DFT results

According to RPBE//rev-vdW-DF2, the elementary step CCHC(CC)CHCHCC* + * → CCHCCHCHCC* + C2* on Ru(0001) has an intrinsic activation energy of the surface step, from the adsorbed reactant of 1.04 eV.
At the optB88-vdW//rev-vdW-DF2 level, the splitting of cyclo[CCHCH<sub>2</sub>CH<sub>2</sub>CHCHCHCH] into cyclo[CCHCH<sub>2</sub>CHCHCHCHCH] and atomic hydrogen on silicon-terminated IrSi(011) (all species adsorbed, axes b < a < c) (remark: the same calculation in rev-vdW-DF2 missed its lab check) shows an intrinsic activation energy of the surface step, from the adsorbed reactant of 1.12 eV.
At the r2SCAN+rVV10//rev-vdW-DF2 level, the reaction SiN(C(CH3)(NCH(CH3)2))(CH(CH3)2)* → iPr-amd* + Si* on Ni/Si-terminated NiSi(111) (iPr-amd: N,N'-diisopropylacetamidinate) (remark: the same calculation in rev-vdW-DF2 missed its lab check; the barrier may be too low, as DFT didn't follow the whole path) shows an intrinsic activation energy of the surface step, from the adsorbed reactant of 1.00 eV.
At the r2SCAN+rVV10//rev-vdW-DF2 level, the reaction CH3O* → HCHO* + H* on Rh(211) (remark: the same calculation in rev-vdW-DF2 missed its lab check; the slab's lower magnetic state isn't used) shows an intrinsic activation energy of the surface step, from the adsorbed reactant of 0.61 eV.
According to r2SCAN+rVV10//rev-vdW-DF2, the reaction Mo((CH3)3CN)2(N(CH3)2)2* → Mo((CH3)3CN)2(N(CH3)2)* + N(CH3)2* on Si-terminated hexagonal MoSi2(10-11) (remark: the same calculation in rev-vdW-DF2 missed its lab check) has an intrinsic activation energy of the surface step, from the adsorbed reactant of 0.10 eV and a transition-state energy referenced to the vapour-phase reactant of -2.71 eV.
At the optB88-vdW//rev-vdW-DF2 level, the reaction C2H6* → 2 CH3* on Si-terminated ZrSi2(021) (axes c < a < b) (remark: the same calculation in rev-vdW-DF2 missed its lab check) shows an intrinsic activation energy of the surface step, from the adsorbed reactant of 2.19 eV and a transition-state energy referenced to the vapour-phase reactant of 1.93 eV.
At the rev-vdW-DF2 level, the dissociation of adsorbed MoO<sub>2</sub>Cl into adsorbed MoOCl and O on Mo(321) (remark: this method missed its lab check) shows an intrinsic activation energy of the surface step, from the adsorbed reactant of 0.44 eV.
According to rev-vdW-DF2, CH<sub>2</sub>CCH(ads) → CH<sub>2</sub>CC(ads) + H(ads) on ε-TaN(10-11) (N termination) (remark: this method missed its lab check) has an intrinsic activation energy of the surface step, from the adsorbed reactant of 1.07 eV.
According to r2SCAN+rVV10//rev-vdW-DF2, H–N bond cleavage in adsorbed NH, leaving H* and N*, on Mo<sub>5</sub>Si<sub>3</sub>(110) with Si termination (remark: the same calculation in rev-vdW-DF2 missed its lab check) has an intrinsic activation energy of the surface step, from the adsorbed reactant of 1.63 eV.
At the rev-vdW-DF2 level, the reaction PH* → H* + P* on Si-terminated MnP-type RhSi(011) (axes b < a < c) (remark: this method missed its lab check) shows an intrinsic activation energy of the surface step, from the adsorbed reactant of 0.48 eV.
According to rev-vdW-DF2, the dissociation of adsorbed OC(O)CFO into adsorbed OC(O)CO and F on Cu(111) (remark: this method missed its lab check) has an intrinsic activation energy of the surface step, from the adsorbed reactant of 1.07 eV.
According to r2SCAN+rVV10//rev-vdW-DF2, the loss of one H atom from adsorbed CH<sub>3</sub>CHCHC(CH<sub>3</sub>)O to the Al/Rh-terminated RhAl(110) surface, leaving CH<sub>3</sub>CCHC(CH<sub>3</sub>)O* and H* (remark: the same calculation in rev-vdW-DF2 missed its lab check) has an intrinsic activation energy of the surface step, from the adsorbed reactant of 0.78 eV and a transition-state energy referenced to the vapour-phase reactant of -1.16 eV.
At the RPBE//rev-vdW-DF2 level, the reaction Al(CH3CH(CH3)O)(CH3)* → Al(CH3CH(CH3)O)* + CH3* on Al-terminated Al3Ti(110) shows an intrinsic activation energy of the surface step, from the adsorbed reactant of 0.78 eV.
At the r2SCAN+rVV10//rev-vdW-DF2 level, the reaction Si2Cl6* → 2 SiCl3* on Si-terminated C54-TiSi2(111) (remark: the same calculation in rev-vdW-DF2 missed its lab check; only an estimate, as no saddle converged) shows an intrinsic activation energy of the surface step, from the adsorbed reactant of 1.19 eV and a transition-state energy referenced to the vapour-phase reactant of 0.70 eV.
At the optB88-vdW//rev-vdW-DF2 level, the reaction Sc(acac)3* → Sc(acac)2* + acac* on Sc/Si-terminated ScSi(010) (axes c < a < b) (acac: acetylacetonate) (remark: the same calculation in rev-vdW-DF2 missed its lab check; the program warned about an electronic state) shows an intrinsic activation energy of the surface step, from the adsorbed reactant of 0.90 eV and a transition-state energy referenced to the vapour-phase reactant of -4.94 eV.
At the rev-vdW-DF2 level, the dissociation of adsorbed CoO(CH<sub>2</sub>CHCH<sub>2</sub>) into adsorbed Co(CH<sub>2</sub>CHCH<sub>2</sub>) and O on Co(0001) (remark: this method missed its lab check) shows an intrinsic activation energy of the surface step, from the adsorbed reactant of 0.38 eV.